First-principles data

r²SCAN run on C1 Nb1 Ta1 (space group Pca2₁, #29) finished: incompressibility = 265 GPa